With rev-vdW-DF2, we obtain for BiMnSe3 (C2/m) a Se-site bond length averaged over the 2 nearest neighbours of 2.481 Å.
With PBEsol, we obtain for Sr2AlTaSe6 (C2/m) a Se-site bond length averaged over the 2 nearest neighbours of 2.548 Å.